Calculated properties

orthorhombic Cu₂GeSe₃ (No. 44), substitutional Ru impurity at the Cu site (RuCu), site fraction 1/10
functional: PBEsol
remark: doubtful: it relaxed to a cell whose proportions differ from the given one's by over 8%
DOS within ~0.4 eV of E_F: 0.286 states/eV per atom

MAX-phase Nb₂GaC
functional: PBEsol
DOS within ~0.4 eV of E_F: 0.393 states/eV per atom